Simulation summary

crystal & symmetry & system & method & remark & result \\
\hline
ordered Mg$_{0.5}$Hg$_{0.5}$Se & Pmn2$_{1}$ & - & hybrid DFT (HSE06) & - & theoretical widest band gap in the vicinity of the Fermi level 1.311 eV; theoretical occupied-unoccupied gap 1.311 eV \\
GaAl$_{6}$BN$_{8}$ & F$\bar{4}$3m & neutral antisite B on the N sublattice (B$_{\mathrm{N}}$) (next to 1 B), 32-atom supercell & DD-r2SCANH & doubtful: the moment doesn't fit the electron count, so bands are partly filled on this k-mesh & theoretical widest band gap in the vicinity of the Fermi level 0.496 eV; theoretical occupied-unoccupied gap 0.000 eV; total spin moment m$_{s}$ of the cell 1 μ_B; largest on-site spin moment 0.321 μ_B \\
CaZnTeO$_{5}$ & C2/c & - & DD-r2SCANH & - & theoretical widest band gap in the vicinity of the Fermi level 5.219 eV; theoretical occupied-unoccupied gap 5.219 eV \\
ScRhZn4 & F-43m & neutral Sc vacancy, 24-atom cell & DFT (LDA) & - & theoretical widest band gap in the vicinity of the Fermi level 0.202 eV; theoretical occupied-unoccupied gap 0.000 eV \\